Q: What does Hartree-Fock give for aluminum-site lead (site 1 of 2) in InAl2P3 (R3) (1 in every 16 substituted)?
A: The net μ_spin per cell is 1 μB and the largest on-site spin moment is 0.211 μB.

Q: What does HSEsol give for VCd3Ga3 (R-3m)?
A: The single-crystal elastic constant C33 is 150.0 GPa, the single-crystal elastic constant C44 is 33.12 GPa, the Hill-averaged Poisson ratio is 0.283, the vL (polycrystal) is 4.505 km/s, the vt (polycrystal) is 2.480 km/s and the elastic-constant Debye temperature TD is 312.7 K.

Q: What does vdW-DF3-opt2 give for an isolated sheet of Hf2SeTe3 (Pm) (1-layer)?
A: The calculated bandgap is 0.0 eV.

Q: What does r2SCAN+SOC give for Hf substituting for Sc (15-fold site) in Sc2Ni12P7 (P-6) (1 in 4)?
A: The substitution energy is 0.7 eV.

Q: What does r2SCAN give for O substituting for N (site 1 of 4) in Zr3Ti5N8 (R-3m) (4.17% O)?
A: The a-axis lattice constant is 3.094 angstrom, the cell parameter along the c axis is 60.62 angstrom, the mean distance between the dopant and its 6 nearest neighbours is 2.300 angstrom and the ΔV_atom/V_atom is 0.176 %.

Task: estimate the r2SCAN+rVV10 result for a (1 0 0)-oriented surface of MnAg3Se4 (I-42m) (14.6 Å slab) (remark: doubtful: it includes the strain energy of another functional's geometry).
Answer: E_surf 0.3 J m⁻²

Task: estimate the PBEsol+DMFT result for a (1 1 0)-oriented surface of Pt4Pd4Zn (I4/mmm) (5.8 Å slab).
Answer: largest screened d-shell local moment in the paramagnetic phase 0.057 μB, largest equal-time local magnetic moment of any d shell 0.704 μB and quasiparticle mass enhancement 1.046

Q: What does optB88-vdW give for rubidium-site barium in Rb2PdH4 (I4/mmm) (1 in every 8 substituted) (remark: doubtful)?
A: The net μ_spin per cell is 0.000 μB and the largest on-site spin moment is 0.000 μB.